Calculated properties

Formula	System	Functional	Remark	Total electron-impact ionization cross section at 8 eV [Å²]	Total electron-impact ionization cross section at 10 eV [Å²]	Total electron-impact ionization cross section at 12 eV [Å²]	Total electron-impact ionization cross section at 15 eV [Å²]	Total electron-impact ionization cross section at 20 eV [Å²]	Total electron-impact ionization cross section at 30 eV [Å²]
gaseous Si(OtBu)3	name: tris(tert-butoxo)silicon	binary-encounter-Bethe (BEB) theory on G0W0 levels//ωB97X-D3(BJ)	not checked against measurements	0.0841	0.342	1.20	5.01	14.7	28.9